First-principles data

## trigonal RbInW2O8 (P-3m1)
r²SCAN results
remark: has imaginary modes
most imaginary phonon frequency: -22 cm-1
highest phonon frequency: 1018 cm-1

## monoclinic Ag3NiF7 (C2/m)
r²SCAN+U results
remark: has imaginary modes
most imaginary phonon frequency: -93 cm-1

## cubic Li2AgSb (F-43m)
r²SCAN results
remark: has imaginary modes
most imaginary phonon frequency: -19 cm-1
highest phonon frequency: 360 cm-1
highest longitudinal phonon frequency at gamma: 305 cm-1

## NiSn2F6 (C2/c)
r²SCAN+U results
remark: has imaginary modes
most imaginary phonon frequency: -48 cm-1
highest phonon frequency: 518 cm-1
highest longitudinal phonon frequency at gamma: 513 cm-1

## KBrF6 (R-3m)
r²SCAN results
remark: has imaginary modes
most imaginary phonon frequency: -42 cm-1
highest phonon frequency: 606 cm-1
highest longitudinal phonon frequency at gamma: 605 cm-1

## Zn2As2O7 (C2/m)
r²SCAN results
remark: has imaginary modes
most imaginary phonon frequency: -87 cm-1
highest phonon frequency: 1052 cm-1
highest longitudinal phonon frequency at gamma: 1052 cm-1

## monoclinic CuAu2F6 (C2/c)
r²SCAN results
remark: has imaginary modes
most imaginary phonon frequency: -40 cm-1
highest phonon frequency: 621 cm-1
highest longitudinal phonon frequency at gamma: 621 cm-1

## monoclinic BiTaS4 (C2/m)
r²SCAN+rVV10 results
remark: has imaginary modes
most imaginary phonon frequency: -101 cm-1

## orthorhombic KCuAlF6 (Pnma)
r²SCAN results
remark: has imaginary modes
most imaginary phonon frequency: -25 cm-1
highest phonon frequency: 708 cm-1
highest longitudinal phonon frequency at gamma: 708 cm-1

## alpha-K2ZnBr4
r²SCAN+rVV10 results
remark: has imaginary modes
most imaginary phonon frequency: -23 cm-1
highest phonon frequency: 243 cm-1
highest longitudinal phonon frequency at gamma: 243 cm-1

## tetragonal AgTaO3
r²SCAN results
remark: has imaginary modes
most imaginary phonon frequency: -69 cm-1
highest phonon frequency: 936 cm-1

## hexagonal LiMg4Os2H13 (P63/mmc)
r²SCAN results
remark: has imaginary modes
most imaginary phonon frequency: -52 cm-1
highest phonon frequency: 2121 cm-1